Calculated properties

Within r2SCAN ΔSCF, a Zn atom (with a share of the trapped electrons; neighbours O at 1.92, 1.95 and 2.33 Å; nearest metal In at 2.51 Å; 2.68 Å from the defect) at interstitial H (charge -1; as a hydroxyl; nearest metals Zn at 2.5 Å, Zn at 2.6 Å, Zn at 2.7 Å, Zn at 2.7 Å and In at 2.9 Å) in amorphous In-Zn oxide (In:Zn = 1:3) (remark: not checked against measurements; a learned potential made the glass; it may ionize in a larger cell; metals trap two of the electrons, and in HSE06 such forms are almost never as stable as charge +1; includes a lasting rearrangement of the glass; without the cell's charged background, about 0.2 eV higher per unit of positive charge) is found to have a core-electron binding energy shift ΔCEBE of Zn 2p from the Zn mean in the defect-free film of 0.23 eV.
A Zn atom (bonded to 4 O at 1.94 to 2.14 Å; 2.8 Å from the defect's centre; 0.4 Å into the amorphous InGaZn4O7 from the interface) at an O vacancy with added F (charge +1; 1.0 Å into the amorphous InGaZn4O7 from the interface) in a stack of amorphous Al₂O₃/amorphous InGaZn₄O₇ heterostructure was studied in PBEsol ΔSCF on HSE06 geometries (remark: atoms' shifts narrowly missed their lab check; one small model of the interface; includes a wider rearrangement of the stack), where its Zn 2p binding energy shift with respect to the same atom without the defect equals 0.73 eV, its Zn 2p chemical shift due to initial-state effects, relative to the same atom in the defect-free system equals 0.73 eV and its Zn 2p ΔBE, final-state part (with defect minus without, same atom) equals 0.00 eV.
A Zn atom (neighbours O at 2.03, 2.06, 2.11 and 2.28 Å; H at 1.65 Å; nearest metal Zn at 2.80 Å; 1.65 Å from the defect) at an O vacancy holding one H (charge -1; as H on metal; the missing O was bonded to 4 Zn; nearest metals Zn at 1.7 Å, Zn at 1.8 Å, Zn at 2.3 Å, Zn at 3.2 Å and Zn at 3.4 Å) in amorphous InZnO_x (In/Zn = 1/2) was studied in LAK ΔSCF on r2SCAN geometries (remark: not checked against measurements; a learned potential made the glass; it may ionize in a larger cell; metals trap two of the electrons, and in HSE06 such forms are almost never as stable as charge +1; includes a lasting rearrangement of the glass; without the cell's charged background, about 0.2 eV higher per unit of positive charge), where its core-electron binding energy shift ΔCEBE of Zn 2p from the Zn mean in the defect-free film equals 0.30 eV.
Within LAK ΔSCF on r2SCAN geometries, a Zn atom (with a share of the trapped electrons; neighbours O at 1.99, 2.02 and 2.31 Å; nearest metal Zn at 2.42 Å; 3.27 Å from the defect) at interstitial H (charge -1; as a hydroxyl; nearest metals Zn at 2.5 Å, Zn at 2.5 Å, Zn at 3.3 Å, Zn at 3.4 Å and Zn at 3.6 Å) in amorphous Ga-Zn oxide (Ga:Zn = 1:5) (remark: not checked against measurements; a learned potential made the glass; it may ionize in a larger cell; metals trap two of the electrons, and in HSE06 such forms are almost never as stable as charge +1; without the cell's charged background, about 0.2 eV higher per unit of positive charge) is found to have a core-electron binding energy shift ΔCEBE of Zn 2p from the Zn mean in the defect-free film of -0.23 eV.
A Zn atom (neighbours O at 1.93, 1.98, 2.02 and 2.11 Å; nearest metal Ga at 2.75 Å; 2.3 Å from the defect) at interstitial H (charge +1; as a hydroxyl; nearest metals Zn at 2.3 Å, Zn at 2.6 Å, In at 2.7 Å, Ga at 2.7 Å and Zn at 2.7 Å) in amorphous InGaZnO4 (cooled at 270 K/ps) was studied in HSE06 ΔSCF on r2SCAN geometries (remark: not checked against measurements; a learned potential made the glass; without the cell's charged background, about 0.2 eV higher per unit of positive charge), where its core-electron binding energy shift ΔCEBE of Zn 2p from the Zn mean in the defect-free film equals 0.46 eV.
Within r2SCAN ΔSCF, a Zn atom (with a share of the trapped electrons; neighbours O at 1.94, 1.98 and 1.99 Å; nearest metal Zn at 2.39 Å; 3.46 Å from the defect) at interstitial H (charge -1; as a hydroxyl; nearest metals Zn at 2.2 Å, Zn at 2.4 Å, Ga at 2.4 Å, Zn at 2.7 Å and Zn at 2.8 Å) in amorphous phase of In-Ga-Zn-O with 1:3:6 cation stoichiometry (remark: not checked against measurements; a learned potential made the glass; metals trap two of the electrons, and in HSE06 such forms are almost never as stable as charge +1; includes a lasting rearrangement of the glass; without the cell's charged background, about 0.2 eV higher per unit of positive charge) is found to have a core-electron binding energy shift ΔCEBE of Zn 2p from the Zn mean in the defect-free film of -0.41 eV.